First-principles data

r2SCAN0 run on ordered YInSe2.5S0.5 (Cm, no. 8) finished: computed E_gap = 2.08 eV
HSE run on AgAlB4 (P6/mmm, no. 191) (remark: doubtful: it includes the strain energy of another functional's geometry) finished: formation energy per atom = 0.16 eV/atom
r²SCAN run on η-AuSn4 (Ccce, no. 68), +1.6% axial strain along [001] at fixed cross-section (remark: without LO-TO splitting) finished: highest Γ-point phonon frequency = 130 cm^-1
HSE run on Hf2Cr3Mn (R-3m), +2.4% uniaxial strain along [11-20] finished: computed E_gap = 0.00 eV
HSEsol run on CaReF6 (R-3), -2% biaxial strain in the (11-20) plane finished: net magnetization = 0.38 μB per atom
GGA-PBEsol run on AlGa3N3P (P3m1, no. 156) finished: computed E_gap = 0.00 eV
WC run on Ba2FInO3 (P4/nmm, no. 129), under biaxial strain of -2% in the (001) plane finished: energy relative to the unstrained structure = 7.426 meV per atom, ⟨σ∥⟩ (tension positive) = -3.606 GPa
optB88-vdW run on Y3FeSb (Pm-3m) finished: DOS within ~0.2 eV of EF = 1.083 states/eV per atom, polycrystalline shear modulus in the Voigt-Reuss-Hill approximation = 27.18 GPa, Young's modulus (Voigt–Reuss–Hill average) = 70.85 GPa, ν_VRH = 0.303, isotropic aggregate VP = 4.135 km/s, aggregate shear-wave velocity VS = 2.197 km/s
r2SCAN+rVV10 run on Co3GeNiSi3 (R3, no. 146) finished: DOS within ~0.2 eV of EF = 0.381 states/eV per atom
PBEsol+DMFT run on CVZr (P2_1/m, no. 11) finished: largest long-lived d-shell local moment in the paramagnetic state = 0.317 Bohr magnetons, largest instantaneous d-electron local moment = 1.818 Bohr magnetons, quasiparticle mass enhancement = 1.249
r²SCAN run on Ca3SeSiC2 (Cmmm) finished: highest zone-center phonon frequency of the computed cell = 1116 cm^-1
r²SCAN run on BaGa2Pt (R-3m, no. 166) finished: DOS within ~0.2 eV of EF = 0.751 states/eV per atom, Fermi-surface average of vF = 4.644 10⁵ m/s, free-carrier plasma energy averaged over all directions = 4.882 eV, bare in-plane plasma frequency ωp,ab = 5.673 eV, c-axis Drude plasma frequency = 2.672 eV, mean ρ0 × λ over crystal directions = 12.26 10⁻¹⁶ Ω m²
TASK run on CsBeAs (C2/m) finished: computed smallest direct gap = 3.243 eV
r2SCAN+D3(BJ)-ATM run on Ba3Lu2O7 (I4/mmm) finished: DOS within ~0.4 eV of EF = 0.849 states/eV per atom
r²SCAN run on ordered LuAgSe1.5S0.5 (Cm, no. 8), under 2 GPa pressure finished: static dielectric constant κ = 13.6
r²SCAN run on CuLiS4Sc2 (I-42m, no. 121), keeping the LiCuSc2Se4 lattice finished: lowest zone-centre optic mode frequency (negative when imaginary) = 72.59 cm^-1
r²SCAN run on ScRhPt2 (P4/mmm) (remark: without LO-TO splitting) finished: highest Γ-point phonon frequency = 240 cm^-1
HSE run on Na2LiRhH6 (P-3m1), -0.8% biaxial strain in the (0001) plane finished: lattice parameter a = 5.163 Å, c = 4.958 Å, theoretical density = 2.349 g/cm³, mean nearest-neighbour distance = 1.835 Å, minimum distance from Na to its nearest neighbors = 2.381 Å, longest Na bond length in the first coordination shell = 2.600 Å
GFN1-xTB (tight binding) run on Al6As5Sb (P3m1, no. 156), under biaxial strain of +3% in the (0001) plane finished: energy relative to the unstrained structure = 14.40 meV per atom, ⟨σ∥⟩ (tension positive) = 3.263 GPa
SevenNet-0 (machine-learned potential) run on ordered Cd0.75Zn0.25Se (I-42m, no. 121) finished: formation energy per atom = -0.65 eV/atom
GGA-PBEsol run on antiperovskite Ca3SnO (Pm-3m), -1.5% uniaxial strain along [111] (remark: doubtful) finished: lowest zone-centre optic mode frequency (negative when imaginary) = 114.5 cm^-1
GGA-PBEsol run on CGePb2 (P-4m2, no. 115) finished: average volume per atom = 24.6 Å³ per atom
r²SCAN run on Cu2NiSc3 (Cmmm, no. 65), under biaxial strain of -3% in the (001) plane finished: average volume per atom = 16.0 Å³ per atom
AM05 run on AsGaIn3N2Sb (Cm, no. 8) finished: DOS within ~0.4 eV of EF = 0.161 states/eV per atom